CuRhTi (I4mm, tetragonal); HSE03; density of states N(E) averaged over approximately E$_F$ ± 0.2 eV 0.249 states/eV per atom; avg. Fermi velocity v$_F$ 3.986 10⁵ m/s
Co$_3$Rh$_2$Ru$_2$ (R3m, rhombohedral), (11-20) surface plane, 5.2 Å film; GGA-PBEsol; density of states N(E) averaged over approximately E$_F$ ± 0.2 eV 1.306 states/eV per atom; spin polarization around the Fermi energy -25.15 %; largest atomic spin magnetic moment 1.990 μB
BiSnCu$_2$Au$_2$ (I4mm, tetragonal), (100) surface plane, 8.4 Å film; r2SCAN meta-GGA (remark: doubtful); density of states N(E) averaged over approximately E$_F$ ± 0.2 eV 0.373 states/eV per atom
Zn$_2$RuSc$_2$ (I4/mmm, tetragonal), (110) surface plane, 6.8 Å film; r2SCAN meta-GGA (remark: doubtful); density of states N(E) averaged over approximately E$_F$ ± 0.2 eV 0.552 states/eV per atom
ZrRuRhGa (F-43m), (110) surface, 4.4 Å film; r2SCAN meta-GGA; density of states N(E) averaged over approximately E$_F$ ± 0.2 eV 0.601 states/eV per atom
Al$_2$GaPAs$_2$ (Immm, orthorhombic), (001) surface plane, 5.7 Å film; optB88-vdW; density of states N(E) averaged over approximately E$_F$ ± 0.2 eV 0.527 states/eV per atom
Pt$_3$Ti (I4/mmm, tetragonal), (100) surface plane, 3.9 Å film; GGA-PBEsol; density of states N(E) averaged over approximately E$_F$ ± 0.2 eV 0.956 states/eV per atom
Mo$_4$Ta$_5$ (I4/mmm, tetragonal), (101) surface plane, 12.1 Å film; r2SCAN meta-GGA; density of states N(E) averaged over approximately E$_F$ ± 0.2 eV 0.803 states/eV per atom
HfNi2Te3 (C2/m), (001) surface, 14.2 Å film; DFT-LDA; density of states N(E) averaged over approximately E$_F$ ± 0.2 eV 0.922 states/eV per atom
Cu8P (I4/mmm), (100) surface, 15.1 Å film; GGA-PBEsol; density of states N(E) averaged over approximately E$_F$ ± 0.2 eV 0.353 states/eV per atom
Cu$_4$Y$_3$Si$_2$ (C2/m, monoclinic), (001) surface plane, 23.0 Å film; HSE06 hybrid DFT (remark: doubtful: the cells may differ in a second way, such as a distortion that only some of them made, so their differences needn't come from the stated change); density of states N(E) averaged over approximately E$_F$ ± 0.2 eV 0.351 states/eV per atom
Ni$_4$Pd$_4$Rh (I4/mmm, tetragonal); optPBE-vdW; density of states N(E) averaged over approximately E$_F$ ± 0.2 eV 1.433 states/eV per atom; spin polarization around the Fermi energy -63.72 %; largest atomic spin magnetic moment 0.922 μB
RuMoNb$_3$ (Cmcm, orthorhombic), (010) surface plane, 16.1 Å film; vdW-DF-cx; density of states N(E) averaged over approximately E$_F$ ± 0.2 eV 0.908 states/eV per atom
BiIn$_3$Au$_3$Sb$_2$ (P3m1, trigonal), (11-20) surface plane, 6.9 Å film; r2SCAN meta-GGA (remark: doubtful); density of states N(E) averaged over approximately E$_F$ ± 0.2 eV 0.228 states/eV per atom
La$_3$B$_2$N$_4$ (Immm, orthorhombic), (100) surface plane, 7.2 Å film; r²SCAN+SOC; density of states N(E) averaged over approximately E$_F$ ± 0.2 eV 0.328 states/eV per atom
Al$_5$Ir$_4$Nb (P4/mmm, tetragonal), (101) surface plane, 8.7 Å film; rev-vdW-DF2; density of states N(E) averaged over approximately E$_F$ ± 0.2 eV 0.420 states/eV per atom